First-principles data

formula	symmetry	system	method	remark	result	experiment
TaNbN<sub>2</sub>	No. 36	-	HSEsol	-	calculated band-gap energy 0.00 eV	-
M-YTaO<sub>4</sub>	No. 15	neutral tantalum vacancy, 24-atom cell	PBE	-	cell spin magnetic moment 4.998 Bohr magnetons	-
MgGeNSb	No. 156	neutral native nitrogen interstitial, 36-atom cell, from the pure elements	PBE	doubtful: it includes the strain energy of another functional's geometry	defect formation enthalpy ΔH<sub>f</sub> 1.06 eV	-
WMo3Se2Te6	-	neutral W-on-Te antisite (site 5 of 6) in a sheet, 24-atom cell	r²SCAN	doubtful	vacuum work function 5.06 eV	-
Si<sub>3</sub>Ge<sub>2</sub>Sn	No. 8	-	PET-OMat-S (machine-learned potential)	-	incompressibility 63 GPa	-
3R-CaSi<sub>2</sub>	-	neutral calcium vacancy, 48-atom cell	PBE+D3(BJ)	doubtful: the average over energy may be far from the value at the Fermi level itself, and can even change the other way	electronic density of states near the Fermi level (within about 0.4 eV) 0.171 states/eV per atom	-
monoclinic GaTe	No. 12	sheet, 2 layers	r²SCAN+D3(BJ)	-	ionization potential (IP) 5.05 eV	GaTe (C2/m): ionisation energy 4.95 eV
Hf3TiS5Se3	P3m1	Bi substituting for Ti, 1 in 4	PBE+D3(BJ)	-	lattice parameter along the a axis 3.635 Å; c-axis length 23.43 Å; mean dopant-site bond length (CN = 6) 2.736 Å; ΔV<sub>atom</sub>/V<sub>atom</sub> 2.465 %	-